Simulation summary

r2SCAN meta-GGA gives an O vacancy in a stack of monoclinic HfO2(010) between TiN(001) electrodes with 7.5 more O per nm² (2.1 Å from the electrode's outer plane at interface 2, at a site bonded to 2 Hf + 1 Ti, 9.4×10¹³ per cm²) (remark: one site in one model; includes a wider rearrangement of the stack; only its sign was checked against measurements) a change in electron barrier height, ΔΦ$_{B}$,n (positive = higher EWF) of -0.11 eV.